DFT results

Calculations on Nb$_4$Ru$_8$LiIn$_3$ in No. 221 with PET-MAD-S 1.6 (machine-learned potential) yield a formation energy from the elements of -0.34 eV per atom.

Calculations on LiCrCoIO$_6$ in No. 146 with PBEsol yield a formation energy from the elements of -1.24 eV per atom.

With r2SCAN+D3(BJ), we obtain for TiGeTe$_6$ in No. 12 a formation energy from the elements of -0.34 eV per atom.

With r2SCAN, we obtain for InBSb2 in P3m1 a formation energy from the elements of 0.37 eV per atom.

With r2SCAN, we obtain for RhSn$_4$ in No. 125 a formation energy from the elements of -0.19 eV per atom.

With PBEsol, we obtain for V$_4$AuC$_2$S in No. 187 a formation energy from the elements of -0.66 eV per atom.

Calculations on Cu$_4$Hg$_2$SnPbSe$_8$ in No. 44 with optB88-vdW (remark: doubtful: it includes the strain energy of another functional's geometry) yield a formation energy from the elements of -0.18 eV per atom.

Calculations on Mg$_2$AgAuIn$_2$Te$_6$ in No. 1 with r2SCAN yield a formation energy from the elements of -0.56 eV per atom.

Calculations on BaAg$_2$SnS$_2$Se$_2$ in No. 5 with r2SCAN yield a formation energy from the elements of -0.91 eV per atom.

Calculations on In$_6$P$_2$As$_3$Sb in No. 25 with PET-OMAD-S (machine-learned potential) yield a formation energy from the elements of -0.17 eV per atom.

With HSE06, we obtain for InGa$_5$As$_3$Sb$_3$ in No. 8 a formation energy from the elements of -0.32 eV per atom.

With PBEsol, we obtain for MnFe$_2$Ni$_9$ in No. 65 a formation energy from the elements of -0.09 eV per atom.